First-principles data

Task: estimate the r2SCAN meta-GGA result for monoclinic NaScAs2O7 (space group C2, No. 5).
Answer: average effective mass of the heavier carrier 4.31 m₀ and ⟨m*⟩(heavier carrier)/⟨m*⟩(lighter carrier) 7.51